DFT results

Compound  Space group  System  Theory  Remark  Result
SrCo2Ga2  I4/mmm  (100) surface, 8.3 Å film  HISS  -  maximum local spin moment 1.873 μB
tetragonal NiCu₅In₂  No. 123  neutral oxygen interstitial, vs. pure elements, 32 atoms/cell  BEEF-vdW  doubtful: it includes the strain energy of another functional's geometry  ΔE_f 0.08 eV
tetragonal Be₂SeTe(110)  No. 122  film 9.5 angstroms in thickness  HSE  -  ionization energy 6.13 eV
tetragonal Mo₂Pd₃  No. 139  -  GGA-PBEsol  without LO-TO splitting  maximum zone-center phonon frequency (no LO-TO splitting) 238 cm-1
Co2GaGe2  P-3m1  (0001) surface, 18.9 Å film  GGA-PBEsol  -  work function 4.72 eV
YNb2Al4  I4/mmm  W substituting for Nb, 1 in 8  DFT-LDA  -  density of electronic states g(E) within roughly 0.4 eV on either side of the Fermi level 0.558 states/eV per atom
orthorhombic Fe₃Co₄NiB₄  No. 38  -  GGA-PBEsol  -  density of electronic states g(E) within roughly 0.4 eV on either side of the Fermi level 0.933 states/eV per atom; spin polarisation in the vicinity of the Fermi level -32.40 %; maximum local spin moment 1.888 μB
Ba2PtPd3Ga4  C222  Li substituting for Ga (site 2 of 3), 1 in 12  DFT-LDA  doubtful: it includes the strain energy of another functional's geometry  substitution energy 0.35 eV